Computed values

PtCr2WN (space group P4/mmm)
functional: HSE
volume: 12.7 Å³ per atom